Computed values

[DFT-r2SCAN] TaNb8 (301) surface (I4/mmm): electron work function = 4.61 eV
[DFT-r2SCAN] ZrGeSi (Cmcm), (021) surface: electron work function = 4.76 eV
[DFT-r2SCAN] Sr2PdGe3 (012) surface (Fmmm): electron work function = 3.52 eV
[DFT-r2SCAN] RhAuBe2 (Fm-3m), (110) surface: electron work function = 5.27 eV
[DFT-r2SCAN] La5Ge6 (131) surface (Cmmm): electron work function = 3.28 eV
[DFT-r2SCAN] Fe5Ni6Ge (113) surface (P4/mmm): electron work function = 4.86 eV
[DFT-r2SCAN] beta-brass (CuZn) (Pm-3m), (110) slab: electron work function = 4.78 eV
[DFT-r2SCAN] Zr5Sn3P (10-10) surface (P63/mcm): electron work function = 4.32 eV
[DFT-r2SCAN] YCoNi (103) surface (Imma): electron work function = 3.32 eV
[DFT-r2SCAN] V5CAs3 (11-22) surface (P63/mcm): electron work function = 4.35 eV
[DFT-r2SCAN] HfPtGe (210) surface (Pnma): electron work function = 4.42 eV
[DFT-r2SCAN] Zr3Ge (001) surface (P42/n): electron work function = 3.79 eV